crystal & symmetry & system & method & remark & result \\
\hline
gaseous Ba(OH)2 & - & name: dihydroxobarium & ωB97X-D3(BJ) & - & zero-point energy 0.654 eV; lowest harmonic wavenumber 76 cm-1; highest harmonic wavenumber 3945 cm-1 \\
Ir(111)-(2×2)-O (θ = 1/4, fcc sites) & - & C atom (bonded to 2 H, C and Ga; one of 3 alike) of intact adsorbed GaEt3, coverage 0.98 per nm² & r2SCAN on r2SCAN+rVV10 geometries & at best metastable, as a reacted form is lower & Bader charge of C (ground state) -0.35 e; Bader charge of C (with the core hole, counting its charge) -1.16 e; adsorbate's gain of Bader electrons with the core hole (which overstates the charge transfer) 0.42 \\
gas-phase dissociative electron attachment e⁻ + nPrCHO → CH3CH2CH2CO⁻ + H & - & parent molecule: butanal & r2SCAN-D4//ωB97X-D3(BJ) & not checked against measurements & thermochemical threshold energy at 0 K 3.33 eV \\
CH3Cl* → CH3* + Cl* step on the Si-terminated PtSi(011) slab (axes b < a < c) & - & - & RPBE//rev-vdW-DF2 & the reactant is unbound in this method, so this means little & activation barrier from the adsorbed reactant 0.63 eV \\
hexagonal Ag5Sr & P6/mmm & - & RPBE & not checked against measurements & Fermi surface area summed over both spins 24.4 Å⁻²; mean Fermi velocity 9.88 ×10⁵ m/s; density of states at the Fermi level 0.378 states/(eV atom) \\
amorphous SiO2 bearing 4.1 silicon-bound CH3 groups per square nanometer & - & Hf atom (bonded to 4 F, and to 2 O of the surface) of intact adsorbed HfF4, coverage 0.69 per nm² & r2SCAN ΔSCF on r2SCAN+rVV10 geometries & not checked against measurements; one small patch, and a learned potential made the glass; less sure for a transition metal in a compound & core-level Hf 4f7/2 binding-energy shift (relative to Hf bonded to 4 F in gaseous HfF4) -2.84 eV; initial-state part of the Hf 4f7/2 shift (relative to Hf bonded to 4 F in gaseous HfF4) -1.67 eV; final-state (screening) part of the Hf 4f7/2 shift (relative to Hf bonded to 4 F in gaseous HfF4) -1.17 eV \\
a-Al2O3 with an areal fluorine density of 7.2×10¹⁴ cm⁻² & - & reaction Al* + F* + Hacac(g) → Al(acac)* + HF(g) at a top Al atom (originally bonded to 2 O and 2 F), 1.11 nm² cell & RPBE//r2SCAN+rVV10 & not checked against measurements; one patch of a glass that a learned potential made; the surface is metastable, as it has a lower form & reaction energy of the ligand's uptake 0.20 eV \\
SiMe3Cl adsorbed on hydroxylated rutile SnO2(110), with 4.7 terminal OH and 4.7 bridging OH per nm² & - & coverage 0.78 per nm², intact & r2SCAN+rVV10 & - & deformation energy of the surface 0.02 eV; deformation energy of the adsorbate 0.00 eV; interaction energy of the deformed adsorbate and surface -0.50 eV; nonlocal dispersion term of the adsorption energy -0.32 eV \\